Simulation summary

TM gives Ti8Si4CdSb11 (Imm2) a D(E) averaged from about 0.4 eV below to about 0.4 eV above E_F of 0.470 states/eV per atom.

r2SCAN meta-GGA predicts that MoIr6Rh (P-6m2) has a D(E) averaged from about 0.4 eV below to about 0.4 eV above E_F of 0.959 states/eV per atom.

rev-vdW-DF2 predicts that Cu3AsS4 (I-42m) has a D(E) averaged from about 0.4 eV below to about 0.4 eV above E_F of 0.258 states/eV per atom.

DFT-LDA predicts that a neutral yttrium vacancy in YRuZn4 (F-43m) (24-atom cell) has a D(E) averaged from about 0.4 eV below to about 0.4 eV above E_F of 0.756 states/eV per atom.